First-principles data

Formula & Case & Method & Remark & Change in strontium 3d binding energy from its perfect-crystal value [eV] & Initial-state term of ΔE$_{B}$(Sr 3d) (defective minus perfect crystal) [eV] & Screening contribution to the Sr 3d binding-energy shift with respect to the pristine crystal [eV] \\
\hline
tetragonal strontium titanate & $\mathrm{Na_{Sr}}$–$\mathrm{H_{i}}$, charge 0, atom: Sr with 1 H at 2.54 Å and 12 O at 2.62 to 2.94 Å, 2.5 Å from the defect & r2SCAN ΔSCF & such values missed their lab check, which had only other elements & 0.05 & 0.06 & -0.01 \\